compound, symmetry, case, method, remark, result
β-Si3N4(0001) with NH2 and NH coverages of 6.0 and 6.0 nm⁻², -, "band of the antisymmetric C-H stretch of CH3 bonded to N (the lower in wavenumber of 2 such; 3 modes per cell) at the reacting site after the step N-H* + Hf(NMe2)4 → N-Hf(NMe2)3* + HNMe2, simulation cell of 1.5 nm²", rev-vdW-DF2, not checked against measurements; the product may have lower forms, IR band intensity per simulation cell (electric field along the surface normal) 15 km/mol
an O vacancy in amorphous Ga-Zn oxide (Ga:Zn = 2:1), -, "168-atom sample no. 5, Fermi level at the conduction band minimum, against ½O2", HISS, a learned potential made the glass; not checked against measurements; corrected for the glass's own relaxation, "formation energy E^f[X^q] of the lowest-energy site, q = 0 3.39 eV"
one Sc atom on free-standing graphene with a Stone-Wales defect, -, -, HSE06+rVV10 on r²SCAN+rVV10 geometries, the same calculation in r2SCAN+rVV10 missed its lab check, "E_ads at the most favorable site, referenced to the isolated atom, positive for binding 2.89 eV; energy of the transition state for crossing the sheet, with the free atom as zero 1.92 eV; energy change from an adatom on the pristine sheet to the most stable site -1.69 eV; energy relative to an adatom on the pristine sheet at the transition state for passing through 3.12 eV"
quartz (silica), No. 154, "Ge_Si-C_Si associate, charge 0, C1 symmetry, local vibrational mode: the 2nd highest of 5, in a phonon gap", DFT-r2SCAN, -, fraction of the mode's kinetic energy localized on the defect's C atom 0.39; kinetic energy distribution (KED) fraction for the more strongly contributing of 2 O atoms located 1.40 Å from the defect C 0.16; fractional contribution to the kinetic energy of the mode from one oxygen atom located 1.39 Å from the defect carbon 0.06; kinetic energy fraction of the mode localized on an O atom near the defect 0.03; kinetic energy distribution (KED) fraction for the more weakly contributing of 2 O atoms located 1.40 Å from the defect C 0.03; angle between the c axis and the displacement of the defect C atom 72 deg
HfO2, Pca21, "Ag migration by the interstitial mechanism, path: the lowest for long-range travel along one line, charge 0", DFT-r2SCAN, a rival form or path lies close; the supercell may bias an open shell's anisotropy; it may have changed its form; not checked against measurements, diffusion barrier at +2% equibiaxial strain in the (001) plane 0.858 eV
SiBr2I on Si-terminated NbSi2(10-12), -, -, r²SCAN+rVV10//rev-vdW-DF2, the same calculation in rev-vdW-DF2 missed its lab check, formation energy w.r.t. HBr(g) + SiH4(g) + HI(g) + H2(g) -3.57 eV
amorphous indium zinc oxide with an atomic In:Zn ratio of 2:1, -, "Zn atom (bonded to 5 O; 3.93 Å from the defect) at interstitial H (charge -1; as H on metal; nearest metals In at 1.9 Å, In at 2.1 Å, In at 3.6 Å, In at 3.7 Å and In at 3.8 Å)", HSE06 on r²SCAN geometries, "such values missed their lab check; a learned potential made the glass; usually not the lowest form at this charge; the sign means little, as η is near 1", ⁶⁷Zn NMR quadrupolar coupling parameter C_Q -10.6 MHz
gaseous MoS2⁺, -, "doublet, cation of: molybdenum disulfide", ωB97X-D3(BJ), -, zero-point vibrational energy 0.091 eV
cubic carbon (C), No. 227, "hexagonal stacking band of 4 layers on (111), upper and lower faces combined", PBEsol on r²SCAN geometries, not checked against measurements, planar fault energy 548 mJ/m²
amorphous indium zinc oxide with an atomic In:Zn ratio of 1:3, -, "O atom (bonded to 1 In and 3 Zn at 1.96 to 2.32 Å), no defects, quench #2", DFT-r2SCAN, such values missed their lab check; a learned potential made the glass, nuclear quadrupole coupling constant C_Q of ¹⁷O -2.16 MHz; quadrupolar asymmetry parameter ηQ 0.78
"H-containing amorphous SiOCN (11 at.% H, simulated as Si40O40N18C10H14)", -, "reaction Si-N + H2 → Si-H + H-N of one molecule with one Si-N bond, mean from a sample of 3 typical bonds", rev-vdW-DF2 on r²SCAN+rVV10 geometries, the same calculation in r2SCAN+rVV10 missed its lab check on reaction energies; the glass is a bond-switching model; at some sites the attacked bond doesn't fully break, "ΔE_rxn (vs. free molecule + empty glass, negative = favourable) 1.71 eV"
the gas-phase dissociative ionization e⁻ + CrH → Cr + H⁺ + 2 e⁻, -, -, B2GP-PLYP-D3(BJ)//ωB97X-D3(BJ), not checked against measurements, 0 K thermochemical threshold energy 15.70 eV